[PBEsol on HSE06 geometries] alpha-Al₂O₃, pair made of a carbon-on-oxygen substitution and a silicon-on-aluminum substitution (C_O–Si_Al), charge +1, spin 1, about C1 symmetry, nucleus: O with 4 Al at 1.85 to 2.03 Å, 2.58 Å from the atom with the most spin: Fermi contact hyperfine coupling a_iso of ¹⁷O = -15.3 MHz, ¹⁷O anisotropic hfi parameter (A∥ − a)/2 = -6.14 MHz, ¹⁷O quadrupole coupling constant = 2.45 MHz, ∫(ρ↑ − ρ↓) dV over the atom's Voronoi cell = 0.077 electrons
[r²SCAN on HSE06 geometries] polar orthorhombic HfO₂ [Pca2₁], pair made of a titanium-on-hafnium substitution and interstitial oxygen (Ti_Hf–Oᵢ), charge +1, spin 1/2, about C1 symmetry, nucleus: O with 1 O at 1.31 Å, 1 Ti at 2.16 Å and 1 Hf at 2.22 Å, part of the defect and with the most spin (remark: this charge is never the stable one; the electron may be partly the host's own; in a test radical the isotropic part was over 25% off the all-electron value): Fermi contact hyperfine coupling a_iso of ¹⁷O = -62.2 MHz, ¹⁷O anisotropic hfi parameter (A∥ − a)/2 = -82.7 MHz
[HSE06 hybrid DFT] HfZrO4 [Pc], Si on Hf's site next to Sr on Hf's site, polar orthorhombic phase, Hf and Zr in alternate (001) planes, charge -1, spin 1/2, about C1 symmetry, nucleus: O with 1 O at 2.07 Å, 1 Hf at 2.14 Å and 2 Zr at 2.15 to 2.27 Å, with the most spin (remark: this charge is never the stable one): Fermi contact hyperfine coupling a_iso of ¹⁷O = -80.7 MHz, ¹⁷O anisotropic hfi parameter (A∥ − a)/2 = -95.8 MHz, ¹⁷O quadrupole coupling constant = -9.67 MHz, η_EFG = 0.22, ∫(ρ↑ − ρ↓) dV over the atom's Voronoi cell = 0.600 electrons, site-projected net spin of s character (PAW sphere) = 0.014 electrons
[DD-PBE0 on HSE06 geometries] Mg1 O1, titanium-on-magnesium substitution (Ti_Mg), charge +1, spin 1/2, about D4h symmetry, nucleus: O with 1 Ti at 2.01 Å and 5 Mg at 2.14 to 2.21 Å, 2.01 Å from the atom with the most spin, mean of 2 alike: Fermi contact hyperfine coupling a_iso of ¹⁷O = 2.47 MHz, ¹⁷O anisotropic hfi parameter (A∥ − a)/2 = -0.36 MHz, ¹⁷O quadrupole coupling constant = -0.18 MHz, ∫(ρ↑ − ρ↓) dV over the atom's Voronoi cell = -0.006 electrons
[HSE06 hybrid DFT] tetragonal Hf1 O4 Si1 [I4₁/amd], pair made of a boron-on-silicon substitution and the hydrogen interstitial (B_Si–Hᵢ), charge -1, spin 1/2, about C1 symmetry, nucleus: O with 1 Si at 1.65 Å and 2 Hf at 2.08 to 2.26 Å, 2.81 Å from the atom with the most spin (remark: this charge is never the stable one): Fermi contact hyperfine coupling a_iso of ¹⁷O = -45.7 MHz, ¹⁷O anisotropic hfi parameter (A∥ − a)/2 = -7.17 MHz, ¹⁷O quadrupole coupling constant = 3.03 MHz, η_EFG = 0.87, ∫(ρ↑ − ρ↓) dV over the atom's Voronoi cell = 0.054 electrons, site-projected net spin of s character (PAW sphere) = 0.005 electrons
[PBEsol on HSE06 geometries] cubic Y₂O₃, copper-on-yttrium substitution (Cu_Y), charge +1, spin 1/2, on the Y site with 6 O at a mean 2.28 Å, about C1 symmetry, nucleus: O with 3 Y at 2.27 to 2.37 Å, with the most spin: Fermi contact hyperfine coupling a_iso of ¹⁷O = -22.7 MHz, ¹⁷O anisotropic hfi parameter (A∥ − a)/2 = -89.0 MHz, ¹⁷O quadrupole coupling constant = -9.99 MHz, ∫(ρ↑ − ρ↓) dV over the atom's Voronoi cell = 0.610 electrons
[DD-PBE0 on HSE06 geometries] quartz (SiO₂) [P3₂21], pair made of a sulfur-on-oxygen substitution and the fluorine interstitial (S_O–Fᵢ), charge 0, spin 1/2, about C1 symmetry, nucleus: O with 2 Si at 1.61 to 1.62 Å, 2.88 Å from the atom with the most spin: Fermi contact hyperfine coupling a_iso of ¹⁷O = -14.2 MHz, ¹⁷O anisotropic hfi parameter (A∥ − a)/2 = -3.18 MHz, ¹⁷O quadrupole coupling constant = -5.56 MHz, ∫(ρ↑ − ρ↓) dV over the atom's Voronoi cell = 0.024 electrons
[r²SCAN on HSE06 geometries] ZrSiO4 [I41/amd], F on O's site next to La on Zr's site, charge +1, spin 1/2, about C1 symmetry, nucleus: O with 1 Si at 1.65 Å and 1 Zr at 2.11 Å, with the most spin (remark: the defect's images may have set the spin's place; in a test radical the isotropic part was over 25% off the all-electron value): Fermi contact hyperfine coupling a_iso of ¹⁷O = -79.2 MHz, ¹⁷O anisotropic hfi parameter (A∥ − a)/2 = -79.9 MHz
[DD-PBE0 on HSE06 geometries] monoclinic ZrO₂ [P2₁/c], pair made of an aluminum-on-zirconium substitution and a silicon-on-zirconium substitution (Al_Zr–Si_Zr), charge 0, spin 1/2, about C1 symmetry, nucleus: O with 4 Zr at 2.14 to 2.36 Å, 2.51 Å from the atom with the most spin (remark: a lower, rearranged state exists): Fermi contact hyperfine coupling a_iso of ¹⁷O = -12.5 MHz, ¹⁷O anisotropic hfi parameter (A∥ − a)/2 = -6.50 MHz, ¹⁷O quadrupole coupling constant = -0.84 MHz, ∫(ρ↑ − ρ↓) dV over the atom's Voronoi cell = 0.037 electrons
[PBEsol on HSE06 geometries] tetragonal GeO₂, pair made of a nitrogen-on-oxygen substitution and an oxygen vacancy (N_O–V_O), charge 0, spin 1/2, about C2v symmetry, nucleus: O with 3 Ge at 1.87 to 1.93 Å, 3.99 Å from the atom with the most spin, mean of 4 alike (remark: this charge is never the stable one): Fermi contact hyperfine coupling a_iso of ¹⁷O = -25.1 MHz, ¹⁷O anisotropic hfi parameter (A∥ − a)/2 = -1.56 MHz, ¹⁷O quadrupole coupling constant = 7.55 MHz, ∫(ρ↑ − ρ↓) dV over the atom's Voronoi cell = 0.018 electrons
[DD-PBE0 on HSE06 geometries] beta-Ga₂O₃ [C2/m], pair made of a lithium-on-gallium substitution and a zirconium-on-gallium substitution (Li_Ga–Zr_Ga), charge +1, spin 1, on the Ga site with 4 O at a mean 1.84 Å and the Ga site with 6 O at a mean 2.00 Å, about C1 symmetry, nucleus: O with 2 Ga at 1.89 to 2.01 Å and 1 Li at 1.92 Å, 2.99 Å from the atom with the most spin: Fermi contact hyperfine coupling a_iso of ¹⁷O = -30.1 MHz, ¹⁷O anisotropic hfi parameter (A∥ − a)/2 = -64.4 MHz, ¹⁷O quadrupole coupling constant = -12.9 MHz, ∫(ρ↑ − ρ↓) dV over the atom's Voronoi cell = 0.848 electrons
[DD-PBE0 on HSE06 geometries] anatase TiO2 [I41/amd], Al on Ti's site next to Y on Ti's site, charge -1, spin 1/2, about Cs symmetry, nucleus: O with 1 Al at 1.89 Å and 2 Ti at 1.89 to 1.99 Å, 2.64 Å from the atom with the most spin, mean of 2 alike (remark: this charge is never the stable one): Fermi contact hyperfine coupling a_iso of ¹⁷O = -8.70 MHz, ¹⁷O anisotropic hfi parameter (A∥ − a)/2 = -6.68 MHz, ¹⁷O quadrupole coupling constant = -1.06 MHz, ∫(ρ↑ − ρ↓) dV over the atom's Voronoi cell = 0.038 electrons